Compound  Symmetry  System  Functional  Remark  Result
gas-phase reaction WCl6 + H2 → WHCl5 + HCl  -  -  PBE0-D3(BJ)  -  magnitude of the transition state's imaginary frequency 92 cm-1; H-H distance in the transition state (breaking bond) 0.879 Å; W-Cl distance in the transition state (breaking bond) 2.572 Å; Cl-H distance in the transition state (forming bond) 1.753 Å; W-H distance in the transition state (forming bond) 1.859 Å
SiH2Cl2 adsorbed on Ru/Si-terminated CsCl-type RuSi(110)  -  -  detailed balance with unit sticking on RPBE//rev-vdW-DF2  the same calculation in rev-vdW-DF2 missed its lab check on binding energies; some starts fell apart, so it may be short-lived  log10 of the desorption rate constant in s⁻¹ (200 °C) 8.6; log10 of the desorption rate constant in s⁻¹ (300 °C) 10.0; log10 of the desorption rate constant in s⁻¹ (400 °C) 10.9
the gas-phase dissociative electron attachment e⁻ + Mg(OH)(OtBu) → Mg(OH) + OtBu⁻  -  -  r2SCAN-D4//ωB97X-D3(BJ)  not checked against measurements  thermochemical threshold energy at 0 K 2.16 eV
Ru(0001) clean surface  -  reaction Ti(NMe2)3* → Ti(NMe2)2* + NMe2* (further dissociation; following Ti(NMe2)4 → Ti(NMe2)3* + NMe2*; the grafted Ti is bonded to three Ru of the surface), 1.01 nm² surface cell  transition-state theory on r2SCAN+rVV10  not checked against measurements  log10 of the rate constant of crossing the barrier in s⁻¹ (100 °C) 4.0; log10 of the rate constant of crossing the barrier in s⁻¹ (200 °C) 5.9; log10 of the rate constant of crossing the barrier in s⁻¹ (300 °C) 7.1; log10 of the rate constant of crossing the barrier in s⁻¹ (400 °C) 8.0
non-crystalline InGaZnO4 formed by cooling at 270 kelvin per picosecond  -  Ga atom (bonded to 4 O at 1.83 to 1.87 Å), no defects, quench #7  DFT-r2SCAN  such values missed their lab check; a learned potential made the glass  quadrupole coupling C_Q of ⁷¹Ga -9.0 MHz; field-gradient asymmetry η 0.79
(0001) face of α-quartz SiO2 with 9.7 geminal silanols per nm², after 0.7 OH per nm² were substituted by Cl  -  1.44 nm² surface cell  RPBE//r2SCAN+rVV10  -  shift of the vacuum level from the unmodified surface (against the potential deep in the slab) 0.00 eV
layer of adsorbed N(CH3)2 on silicon-terminated NiSi2 (111)  -  surface cell area 1.15 nm²  RPBE//rev-vdW-DF2  not checked against measurements  mean formation energy per adsorbate (6.1 per nm², against CH4(g), NH3(g) and H2(g)) 3.10 eV
diffusion of the Co vacancy along the coincidence interface of Si-terminated CoSi2(111) with N-terminated wurtzite AlN(000-1)  -  9:13 coincidence cell, rotation angle 13.9°, AlN strained by 0.7% and 0.7%  RPBE  the same calculation in r2SCAN missed its lab check; an idealized interface  migration barrier (along [-101]) 2.04 eV; migration barrier (along [1-21]) 2.27 eV; migration barrier in the easiest direction minus the bulk's -0.28 eV; migration barrier in the easiest direction minus the bulk's, plus the segregation energy -1.46 eV
reaction TiCpCl* → TiCl* + (Cp)* on N/Ti-terminated TiN(100)  -  -  r2SCAN+rVV10//rev-vdW-DF2  the same calculation in rev-vdW-DF2 missed its lab check  activation barrier from the adsorbed reactant 2.25 eV
gas-phase dissociation MoCp2(NH2)2 → MoCp(NH2)2 + Cp  -  -  r2SCAN-D4//ωB97X-D3(BJ)  not checked against measurements; a ground state's spin is unsure  bond dissociation energy at 0 K 2.21 eV
unsupported slab model of β-Ga2O3(100) built from 6 cation layers of the C2/m crystal  -  4 H2O adsorbed per side per 35 Å², (2×1) surface unit cell, indices of the 12.2 × 3.0 × 5.8 Å bulk cell  r2SCAN+rVV10  not checked against measurements  surface stress along the cell's 6.08 Å edge (positive if tensile) 0.41 N/m; surface stress perpendicular to the cell's 6.08 Å edge (positive if tensile) 1.73 N/m; magnitude of the shear surface stress along the cell's 6.08 Å edge 0.20 N/m
monoclinic HfO2  -  C interstitial, spin-polarized, total moment 1 μB at charge state -3 and 0 μB at charge state -4, not the lowest-energy structure but a metastable one at charge state -3  DFT-r2SCAN  one charge is never the lowest (negative U); the same atoms are lower as another defect; such energies were too low in their lab check  vertical emission energy if radiative (electron capture at charge -3) 0.16 eV; vertical photoionization energy (electron release from charge -4) 2.57 eV
antipolar orthorhombic (Pbca) ZrO2 doped with 12.5 cat.% Fe, charge-compensated by oxygen vacancies on 3.12% of the O sites  -  σ = 0, single SQS configuration, Zr28Fe4O62  HSE06 on r2SCAN+rVV10 geometries  not checked against measurements  energy relative to the polar Pca21 phase 17.5 meV per formula unit
dissociative attachment process e + SbOCl3 → Cl + SbOCl2⁻ in the gas phase  -  -  CCSD(T)//ωB97X-D3(BJ)  not checked against measurements  thermochemical threshold energy at 0 K -1.33 eV
V_O near the Al2O3/Ge(001) interface  -  Al2O3/Ge(001) interface 1 (upper Ge face), 3.5 Å into the a-Al2O3, site coordinated by 3 Al  DFT-r2SCAN  one site in one model; shallow levels aren't counted; includes a wider rearrangement of the stack; a lower structure may be missing  stable charge across the gap of Ge 2 e
dissociation of aqueous [Cd(OH)2(H2O)3] into [Cd(OH)3(H2O)]⁻, H⁺ and H2O  -  -  PBE0-D3(BJ)/SMD//B3LYP-D4 with no outer waters and a literature proton hydration energy  the same calculation in ωB97M-V/SMD missed its lab check; the method's mean absolute error on like measurements is 4.1 log units  pKa at 25 °C 15.0
wurtzite AlN  -  C incorporated on the N sublattice  DFT-HSE06  not checked against measurements  zero phonon line (electron capture at charge 0) 3.93 eV; relaxation energy (electron capture at charge 0) 0.87 eV; mean phonon energy (electron capture at charge 0) 82 meV; lower bound on the Huang Rhys factor (electron capture at charge 0) 10.7; classical barrier to nonradiative capture (electron capture at charge 0) 2.68 eV; emission peak if radiative (electron capture at charge 0) 3.06 eV
native oxide of molybdenum, modeled as amorphous MoO3 with 4.1 OH per nm²  -  reaction [C4H9S]* + HfCl4 → Cl* + [C4H9S]HfCl3 at a full inhibitor layer of butanethiol (bound by BuSH + OH* → C4H9S* + H2O; 4.1 per nm²), less one molecule per cell,, 1.46 nm² supercell  r2SCAN+rVV10  not checked against measurements; one patch of a glass that a learned potential made  reaction energy (from the separated reactants to the separated products) 0.71 eV
amorphous multicomponent oxide with In, Ga and Zn cations in a mole ratio of 10:1:1  -  O atom (bonded to 3 In and 1 Ga; to 2 In and 1 Ga without the defect; 2.83 Å from the defect) at an O vacancy holding one H (charge -1; as H on metal; the missing O was bonded to 2 In and 1 Ga; nearest metals Ga at 2.0 Å, In at 2.7 Å, In at 3.0 Å, In at 3.1 Å and In at 3.4 Å)  HSE06 on r2SCAN geometries  such values missed their lab check; a learned potential made the glass; it may ionize in a larger cell; metals trap two of the electrons, and in HSE06 such forms are almost never as stable as charge +1; includes a lasting rearrangement of the glass  quadrupole coupling C_Q of ¹⁷O 2.60 MHz
Cu  Fm-3m  under a constant hydrostatic pressure of 8 GPa, in tension along [111], other stresses relaxed, stress and strain counted from the hydrostatic state  DFT-PBEsol  past the first instability in r2SCAN  true tensile stress (at 12.5% tensile strain) 25.7 GPa; true tensile stress (at 15% tensile strain) 28.4 GPa; true tensile stress (at 17.5% tensile strain) 30.5 GPa; true tensile stress (at 20% tensile strain) 31.9 GPa; true tensile stress (at 22.5% tensile strain) 32.8 GPa; true tensile stress (at 25% tensile strain) 33.2 GPa
Si-I  -  Sn–H defect pair (Sn_{Si}–H_{i}), charge 0, spin 1/2, about C3v symmetry, nucleus: Si with 3 Si at 2.34 to 2.35 Å and 1 Sn at 2.55 Å, 2.55 Å from the atom with the most spin, mean of 3 alike  DD-PBE0 on HSE06 geometries  this charge is never the stable one; sensitive to the k-mesh  net spin on the atom (in its Voronoi cell) 0.034 electrons
surface reaction CCCCC_ads → CCC_ads + C2_ads at the Al/Rh-terminated (110) surface of RhAl  -  -  harmonic transition-state theory on rev-vdW-DF2  this method missed its lab check on barriers  log10 of the forward rate constant in s⁻¹ (200 °C) -5.8; log10 of the forward rate constant in s⁻¹ (300 °C) -2.6; log10 of the forward rate constant in s⁻¹ (400 °C) -0.4; log10 of the backward rate constant in s⁻¹ (300 °C, per site at unit coverages) 1.5
OH adsorbed on bare Rh(111)  -  coverage 1.01 per nm², intact  rev-vdW-DF2  the same calculation in r2SCAN+rVV10 missed its lab check  adsorption energy (negative if bound) -3.12 eV
isolated system of one neutral gallium atom and one neutral osmium atom  -  spin-polarized (unrestricted), lowest state found  scalar-relativistic r2SCAN  -  expectation value of S² (0.35 Å apart) 0.75; expectation value of S² (0.4 Å apart) 0.75; expectation value of S² (0.45 Å apart) 0.76; expectation value of S² (0.5 Å apart) 0.75; expectation value of S² (0.6 Å apart) 0.75; expectation value of S² (0.7 Å apart) 0.75
gaseous AlHBr2  -  name: dibromohydridoaluminium  PBE0-D3(BJ)//ωB97X-D3(BJ)  not checked against measurements  adiabatic electron affinity 1.22 eV; anion vertical detachment energy 2.25 eV
amorphous multicomponent oxide with In, Ga and Zn cations in a mole ratio of 3:1:1  -  Zn atom (neighbours O at 2.04, 2.08, 2.11 and 2.13 Å; H at 1.67 Å; nearest metal Zn at 2.92 Å; 1.67 Å from the defect) at interstitial H (charge -1; as H on metal; nearest metals Zn at 1.7 Å, In at 1.9 Å, In at 3.0 Å, In at 3.3 Å and Ga at 3.4 Å)  HSE06 on r2SCAN geometries  such values missed their lab check; a learned potential made the glass; usually not the lowest form at this charge  quadrupole coupling C_Q of ⁶⁷Zn 19.3 MHz; field-gradient asymmetry η 0.82
gas-phase reaction YCl3(C2H4) → YCl3 + C2H4  -  -  ωB97M(2)//PBE0-D3(BJ)  not checked against measurements  bond dissociation enthalpy at 298 K 77.2 kJ/mol
CH(ads) on (Ni,Si)-terminated NiSi(111) (Si precoverage = 10.4 atoms/nm²)  -  surface cell area 1.16 nm²  rev-vdW-DF2  -  shortest bond from adsorbate C to surface Si 1.92 Å; C-H bond length within the adsorbate 1.10 Å
gaseous Si(CF3)Cl2  -  name: dichloro(trifluoromethyl)silicon  ωB97M-V without VV10//ωB97X-D3(BJ)  not checked against measurements  mean static electronic polarizability 10.5 Å³
reaction of H3O⁺(aq) with the SiO2 model cluster Si(OSiH3)2F-OSiH3 that hydrolyzes the Si–O bond  -  microsolvated by 3 extra waters, 1 mol/L etchant, associative route  LC-ωPBE-D3(BJ)/SMD//B3LYP-D4  this method missed its lab check; the change with temperature is unreliable; probably too high, as the hydronium must stay beside the bond  log10 of the Eyring rate per bond in s⁻¹ (80 °C, 1 mol/L of etchant) -3.9; log10 of the Eyring rate per bond in s⁻¹ (160 °C, 1 mol/L of etchant) -2.6
electron-attachment-induced CO loss from gas-phase CoF(CO)3 giving CoF(CO)2⁻  -  -  B2GP-PLYP-D3(BJ)//ωB97X-D3(BJ)  not checked against measurements; a ground state's spin is unsure; spin-contaminated  thermochemical threshold energy at 0 K -0.59 eV
Sn substituting for Zn, with H added, near the a-Al2O3/a-InGaZn4O7 interface  -  at a depth of 6.8 Å in amorphous InGaZn4O7 from interface 1  TASK  one site in one model; the glass itself may hold the carrier; the same calculation in HSE06 missed its lab check  transition level above valence band of amorphous InGaZn4O7 (+3/+1) 1.70 eV